Formula, Space group, Method, Remark, Alloy formation energy referenced to the P63/mmc phases of cadmium and magnesium [meV atom⁻¹]
MgCd, Amm2, DFT (PBE), doubtful: it includes the strain energy of another functional's geometry, -85.79